orthorhombic Fe₆CoNi₅Pt₂ (Amm2, no. 38) was studied in EAM (force field) (remark: doubtful: the cell and its end members may not have kept one structure), where its alloy formation enthalpy from the I4mm parent compounds Fe₃Co₃Pt and Fe₃Ni₃Pt equals 0.005 meV atom⁻¹.